formula, system, functional, "r_min(Pt–O), charge state q = +4 [Å]", "r_min(Pt–O), charge state q = +3 [Å]", "r_min(Pt–O), charge state q = +2 [Å]", "r_min(Pt–O), charge state q = 0 [Å]", "r_min(Pt–Y), charge state q = -2 [Å]", "r_min(Pt–Y), charge state q = -3 [Å]"
C-type yttrium sesquioxide, Pt_i center, DFT (r2SCAN), 2.07, 2.09, 2.08, 1.97, 2.53, 2.49